{"formula": "AB-type thermal ALD of CoSi2 (A = Co(acac)3, B = Si2H6) on the Co,Si-terminated CoSi2(110) surface", "case": "doses: 10 Pa for 2 s then 100 Pa for 10 s, with 5 s purges, acac: acetylacetonate", "xc": "a mean-field microkinetic model on optB88-vdW//rev-vdW-DF2 (worse than guessing on published processes)", "remark": "this model missed its lab check; the model has no sink for the precursor's carbon, so any that stays limits growth; no growth of CoSi2, with solid C favoured; that may be false, as this functional puts deposition too far uphill", "net Co growth per cycle (100 °C) [atoms/nm²]": 0.00, "net Si growth per cycle (100 °C) [atoms/nm²]": 0.00, "net Co growth per cycle (200 °C) [atoms/nm²]": 0.00, "net Si growth per cycle (200 °C) [atoms/nm²]": 0.00, "net Co growth per cycle (300 °C) [atoms/nm²]": 0.00, "net Si growth per cycle (300 °C) [atoms/nm²]": 0.00}
{"formula": "Co on Co(0001) by thermal ALD, CoCp(CO)2 pulse then O2 pulse", "case": "doses: 10 Pa for 2 s then 100 Pa for 10 s, with 5 s purges", "xc": "a mean-field microkinetic model on optB88-vdW//rev-vdW-DF2 (worse than guessing on published processes)", "remark": "this model missed its lab check; the growth of metal is probably false, as such processes give oxides; the model has no sink for the precursor's carbon, so any that stays limits growth; self-limited growth, with solid Co3O4 favoured", "net Co growth per cycle (300 °C) [atoms/nm²]": 3.9}